Simulation summary

At the PBEsol on r2SCAN+rVV10 geometries level, a freestanding (110)-oriented monoclinic Hf₀.₅Zr₀.₅O₂ (P21/c) thin film with a thickness of 8 cation layers (alternating Hf and Zr planes, 3 HF adsorbed per 38 Å² cell on each surface) (remark: not checked against measurements) shows a specific surface energy (mean of both faces, relative to the crystal and free HF at 0 K) of -0.90 J m-2, an energy above the monoclinic bulk (space group P21/c), with HF referenced to the free molecule at 0 K of -267.9 meV per cation, a bulk energy of the parent phase with respect to monoclinic P21/c bulk of 0.1 meV per cation and a total-energy change on adsorption per HF added to the pristine slab (negative if stabilizing) of -1.867 eV.